Calculated properties

1T-ZrTe2 | linear response in PBEsol | electron-phonon mass enhancement parameter λ: 0.39
ScCu2P2 (space group P-3m1) | linear response in r2SCAN | electron-phonon mass enhancement parameter λ: 0.31
Ti4N5 (space group I4/m) | linear response in r2SCAN | electron-phonon mass enhancement parameter λ: 1.01
Al12Si (space group Im-3) | linear response in r2SCAN | electron-phonon mass enhancement parameter λ: 0.52
Hf2Ni2Si3 (space group Cmcm) | linear response in r2SCAN | electron-phonon mass enhancement parameter λ: 0.32
rock salt YSe (space group Fm-3m) | linear response in r2SCAN | electron-phonon mass enhancement parameter λ: 0.96